* monoclinic HfO$_2$($\bar{1}$11) hydroxylated to 2.3 OH/nm² at terminal sites and 2.3 OH/nm² at bridging sites, reaction O-H* + MoCl5 → O-MoCl4* + HCl (with that O pulled off the surface), 1.31 nm² cell, gas at 10 Pa: transition-state theory on optB88-vdW//r2SCAN+rVV10 (remark: r2SCAN+rVV10 missed its lab check on sticking probabilities; a lower path may exist; includes a rearrangement of the surface; other bonds change too; with estimated vibrations) log10 of the net rate per site in s⁻¹ at 150 °C, ignoring competing reactions -2.6, log10 of the net rate per site in s⁻¹ at 250 °C, ignoring competing reactions 0.4, log10 of the net rate per site in s⁻¹ at 350 °C, ignoring competing reactions 2.4, log10 of the net rate per site in s⁻¹ at 450 °C, ignoring competing reactions 3.7
* TiN(111), with a full layer of O in the places of the next N, and H on one O in three, tetrakis(dimethylamido)hafnium adsorbed on a full inhibitor layer of 3-hexyne (bound by hexyne + H* → C6H11*; 3.1 per nm²), 1.62 nm² cell, gas at 10 Pa: transition-state theory on r2SCAN+rVV10 (remark: not checked against measurements; with estimated vibrations) log10 θ$_{eq}$ of the intact molecule at 250 °C, neglecting reactions -9.4
* bare Cu(111) slab, reaction Rh(acac)3 → Rh(acac)2* + acac* (Rh(acac)3 = tris(acetylacetonato)rhodium), 1.48 nm² cell: optB88-vdW//r2SCAN+rVV10 (remark: r2SCAN+rVV10 missed its lab check on barriers) E$_{TS}$ relative to the separated reactants 0.21 eV
* amorphous SiO$_2$ with 4.1×10¹⁴ OH/cm², reaction O-H* + HfCl4 → O-HfCl3* + HCl at a full inhibitor layer of benzoic acid (bound by PhCOOH + OH* → C7H5O2* + H2O; 3.4 per nm²), less one molecule per cell,, 1.45 nm² cell, gas at 10 Pa: transition-state theory on r2SCAN+rVV10 (remark: not checked against measurements; one patch of a glass that a learned potential made; the slab has a lower form; with estimated vibrations) Arrhenius activation energy for reaction from the adsorbed state (250 °C) 1.10 eV, log10(ν / s⁻¹) of the reaction out of the adsorbed state at 250 °C 13.1, log10(k/s⁻¹) from the adsorbed state at 250 °C 2.5, base-10 logarithm of the reverse rate coefficient in s⁻¹ at 250 °C 12.2, log10 of the fraction of impinging molecules that react at 250 °C -0.7
* bare W(110) slab, Si2Cl6 adsorbed on a full inhibitor layer of aniline (bound by aniline → C6H6N* + ½ H2; 2.7 per nm²), less one molecule per cell,, 1.48 nm² cell, gas at 10 Pa: transition-state theory on rev-vdW-DF2//r2SCAN+rVV10 (remark: not checked against measurements; with estimated vibrations) log10 θ$_{eq}$ of the intact molecule at 400 °C, neglecting reactions -8.7
* bare Ru(0001) slab, reaction Co(CO)3(NO) → Co(CO)2(NO)* + CO*, 1.01 nm² cell: RPBE//r2SCAN+rVV10 (remark: r2SCAN+rVV10 missed its lab check on barriers; the saddle may be that of another motion) activation energy from the adsorbed state -0.08 eV, E$_{TS}$ relative to the separated reactants -1.49 eV